DFT results

| crystal | functional | remark | result |
|---|---|---|---|
| amorphous Zn69In13Sn11Ga7 oxide | r2SCAN with HSE06's shift | a learned potential made the glass | refractive index at 633 nm 2.087 |
| amorphous Si73B27 oxynitride with 49% N | r2SCAN | a learned potential made the glass | static dielectric constant 5.42 |
| amorphous La49Si23Zr16Sc12 oxide | r2SCAN | a learned potential made the glass | static dielectric constant 19.3 |
| IGZO glass (In:Zn:Ga = 38:36:26) | r2SCAN | a learned potential made the glass | static dielectric constant 13.9 |
| glassy cobalt-tantalum-boron (75 at.% Co, 16 at.% Ta and 9 at.% B) | r2SCAN | a learned potential made the glass | density 10.74 g/cm³; mean coordination 12.3; mean bond length 2.528 Å; formation energy 0.0320 eV/atom |
| Si29.5Y8.8O40.7N21 glass | r2SCAN+rVV10 | a learned potential made the glass | density 3.373 g/cm³; Young's modulus 128 GPa; mean coordination of the cations 4.57; mean bond length 1.899 Å; formation energy -2.45 eV/atom |
| Hf-Ta-Zr-O glass (cation ratio Hf:Ta:Zr = 65:22:13) | r2SCAN with HSE06's shift | a learned potential made the glass | computed Tauc gap 4.99 eV; refractive index at 633 nm 2.112 |
| amorphous Hf92Zr8 oxynitride with 33% N | r2SCAN | a learned potential made the glass | static dielectric constant 23.5 |